DFT results

Co2Cu5 (C2/m), (100) surface, 8.2 Å film / HSE12s (remark: doubtful: it includes the strain energy of another functional's geometry) / E_surf 1.23 J/m²
MgI2 (P3m1, no. 156), two-dimensional structure, 4 layers / rVV10 / computed min. direct gap 3.513 eV
MoVS2Se2 (Pm, no. 6), neutral sulfur-on-molybdenum antisite (S_Mo) (next to 4 S and 2 Se), 24-atom cell, from the pure elements / rVV10 / defect formation enthalpy ΔH_f 5.06 eV
Cu2SnSSe2 (Cmc21, no. 36), (110) slab, 11.8 Å film / HSE (remark: doubtful: it includes the strain energy of another functional's geometry) / E_surf 0.35 J/m²
LiMnIrO6 (P312, no. 149), (11-20) slab, 7.5 Å film / r²SCAN (remark: doubtful) / mean NN distance 1.774 Å / geometric slab thickness excluding atomic radii 7.703 Å / shortest interatomic distance d_min 1.587 Å
LiLa2FeO6 (R-3, no. 148), substitutional germanium impurity at the oxygen site (Ge_O), 1 in 24 / HSE (remark: not the ground state; doubtful: two programs disagree under PBEsol) / computed widest DOS gap near the Fermi level E_F 1.624 eV
Zr6AlO (R-3, no. 148), neutral aluminum-site vacancy (V_Al), 32-atom cell / HSE / density of states within about 0.4 eV of the Fermi energy 0.720 states/eV per atom
K2NiF4-type K2CoF4 (I4/mmm), (001) surface, 19.6 Å film / MS-B86bl (remark: doubtful: it includes the strain energy of another functional's geometry) / E_surf 0.10 J/m²
ScZrN2 (R-3m), (11-20) surface, 11.2 Å film / BEEF-vdW (remark: doubtful) / density of states within about 0.2 eV of the Fermi energy 0.340 states/eV per atom
Ga6AlAsSb6 (Imm2, no. 44), substitutional tin impurity at the antimony site (Sn_Sb) (site 3 of 3), 1 in 12 / r²SCAN / cell length a 4.282 Å / cell length b 30.12 Å / c-axis length 6.065 Å / doped-site bond distance d_avg, averaged over the 4 nearest neighbours 2.619 Å / volume change per atom 0.020 %
Sc2RuZn4 (P4/nmm, no. 129), substitutional yttrium impurity at the scandium site (Y_Sc) (10-fold site), 1 in 8 / PBEsol+DMFT / maximum PM-phase persistent d-shell moment 0.036 Bohr magnetons / max. d-shell μ_inst 1.378 Bohr magnetons
ZnAl (P4/nmm), neutral Zn vacancy, 32-atom cell, Zn-rich / MACE-MPA-0 (machine-learned potential) / defect formation enthalpy ΔH_f 0.31 eV